| formula | space group | case | theory | remark | result |
|---|---|---|---|---|---|
| Bi on Ni's site in amorphous Ni55W45 | - | mean over sites | r2SCAN | a learned potential made the glass | net Bader charge of Bi -0.05 e; atomic volume of Bi from Bader analysis 18.2 Å3; Bi magmom 0 μ_B; separation of the bismuth atom from its closest neighbor 2.48 angstrom |
| a-InGaZnO (In:Ga:Zn = 2:1:2) | - | Ga atom (bonded to 4 O; 3.96 Å from the defect) at an O vacancy (charge 0; the missing O was bonded to 2 In and 1 Zn; nearest metals In at 1.7 Å, In at 1.9 Å, Zn at 2.0 Å, Zn at 2.9 Å and Ga at 3.6 Å) | r2SCAN | not checked against measurements; a learned potential made the glass; with the core hole its sign may differ | initial-state Ga 1s core-level shift (CLS) from the mean Ga binding energy in the defect-free film -0.08 eV; initial-state chemical shift of the Ga 1s XPS binding energy from the same atom's defect-free value 0.01 eV |
| adsorbate-free monoclinic WO3(001) | - | reaction N2H4 → NHNH2* + H* (dissociative adsorption), surface cell area 1.08 nm² | HSE06-D3(BJ)//r2SCAN+rVV10 | not checked against measurements; its electronic state is in doubt | ΔE_ads before reaction (negative if bound) -1.48 eV |
| β-Si3N4(0001) with respective NH2 and NH surface densities of 6.0 and 6.0 nm⁻² | - | reaction N-SiH(NMe2)2* + NH2 → N-SiH(NMe2)(NMeCH2)* + NH3 (hydrogen abstraction by a radical; following N-H* + SiH(NMe2)3 → N-SiH(NMe2)2* + HNMe2; the grafted Si is bonded to one NH of the surface), 1.50 nm² surface cell | r2SCAN+rVV10 | - | zero-point correction to the barrier height measured from the adsorbed reactants -0.02 eV; zero-point vibrational energy (ZPVE) correction to the transition state energy with respect to the isolated reactants 0.02 eV; ZPE correction to the reaction energy from separated reactants to separated products 0.04 eV |
| amorphous In-Ga mixed oxide with a molar In-to-Ga ratio of 1:5 | - | O atom (bonded to 1 In and 2 Ga; 2.72 Å from the defect) at interstitial H (charge -1; as H on metal; nearest metals Ga at 1.5 Å, Ga at 2.2 Å, Ga at 2.6 Å, Ga at 3.2 Å and Ga at 3.3 Å) | r2SCAN | not checked against measurements; a learned potential made the glass; usually not the lowest form at this charge; without the cell's charged background, about 0.2 eV higher per unit of positive charge; with the core hole its sign may differ | initial-state O 1s core-level shift (CLS) from the mean O binding energy in the defect-free film -0.18 eV; initial-state chemical shift of the O 1s XPS binding energy from the same atom's defect-free value 0.07 eV |
| Rh(CH3C(O)CHC(CH2)O)(acac) adsorbed on Rh(100) | - | acac: acetylacetonate | rev-vdW-DF2 | this method missed its lab check | ΔE_f [Rh(s), CH4(g), H2O(g), H2(g) reference] 8.51 eV |
| cubic elemental tantalum | Im-3m | kink in a ledge lying along [1-11] on the (110) surface plane, unreconstructed kinked (15 10 -3) surface with 9.1 Å terraces and a kink every 10.4 Å, mean over Ta sites with CN = 12 (r_cut = 3.41 Å) | PBEsol | - | z − z_bulk (z along the outward normal of the vicinal surface) 0.05 angstrom; mean bond strain with respect to the bulk crystal -0.2 %; centroid of the occupied d-projected DOS with respect to E_F -1.68 eV |
| clean TiN(100) surface | - | ordered monolayer of the thiol C11H22S (R-SH → RS* + ½ H2, R = undec-10-enyl), grafting density 3.2 molecules/nm², 2 per simulation cell | optB88-vdW on rev-vdW-DF2 geometries | this kind of calculation missed its lab check; such changes were mostly too negative; noisy by about 0.05 eV | change in work function after coating (Δφ) 1.08 eV |
| amorphous Ga-Zn oxide (Ga:Zn = 2:1) | - | O atom (bonded to 1 Ga and 2 Zn; 3.05 Å from the defect) at an O vacancy (charge 0; the missing O was bonded to 2 Ga and 1 Zn; nearest metals Ga at 1.5 Å, Ga at 1.6 Å, Zn at 3.3 Å, Ga at 3.3 Å and Ga at 3.5 Å) | HSE06 on r2SCAN geometries | such values missed their lab check; a learned potential made the glass | ¹⁷O quadrupolar coupling constant C_Q 4.14 MHz |
| amorphous indium zinc oxide (In:Zn = 1:2 in atomic ratio) with interstitial oxygen | - | - | r2SCAN | a learned potential made the glass; not checked against measurements; it may sooner change its charge at most sites; a lower hop is often missed | standard deviation over sites of the lowest single-hop barrier (charge 0, the O-O bond passes to another pair of O) 0.21 eV |
| theta-aluminum(III) oxide | - | Mg incorporated on the Al sublattice complexed with Hf incorporated on the Al sublattice, charge +1, spin 1/2, on the Al site with 6 O at a mean 1.93 Å and the Al site with 6 O at a mean 1.93 Å, about C1 symmetry, nucleus: Mg with 6 O at 1.97 to 2.09 Å, part of the defect, 2.08 Å from the atom with the most spin | DD-PBE0 on HSE06 geometries | HSE06, which gave the structure, may spread the hole too far; the isotropic part lacks core polarization | A_iso(²⁵Mg) 1.96 MHz; anisotropic ²⁵Mg hyperfine coupling constant b (A∥ = a + 2b) -0.28 MHz |
| bare monoclinic HfO2(001) | - | ordered monolayer of the sulfonic acid C6H6O3S (R-SO3H → RSO3* + H*, R = phenyl, H* on a surface anion) | rev-vdW-DF2 | this kind of calculation missed its lab check; at one density or more, includes a rearrangement of the surface | grafting density that minimizes the energy per molecule (candidates 2.53 and 3.79) 2.53 molecules/nm² |